Simulation summary

Calculations on S substituting for Co at the Σ5 (310)[001] symmetric tilt grain boundary in fluorite CoSi2 (substituting on the most compressed Co site, one solute atom per 0.89 nm²) with r2SCAN (remark: not checked against measurements; a lower, rearranged form isn't counted) yield an energy of the segregated solute minus that of the solute on a substitutional site in bulk CoSi$_{2}$ of 1.27 eV.
With PBEsol, we obtain for C substituting for Si at the coincidence interface of Si-terminated CoSi2(111) with Ta-terminated WC-type TaN(0001) (one solute atom per 0.86 nm², matched at 7:12 surface cells, rotated by 10.9°, TaN strained by -2.2% and -2.2%) (remark: not checked against measurements; an idealized interface, with no sites tried inside the TaN; the solute relaxes over 1 Å off that site) a ΔE$_{seg}$ for the lowest-energy segregation site, bulk CoSi$_{2}$ substitutional reference (negative = attractive) of -2.33 eV.